With DFT-PBEsol, we obtain for the (1 0 0) surface of orthorhombic TiWO4 (space group Cmmm, no. 65) (13.3 Å film) an average nearest-neighbour interatomic distance of 1.909 Å, a film thickness t from the outermost nuclear positions of 12.85 Å and a shortest interatomic distance of 1.794 Å.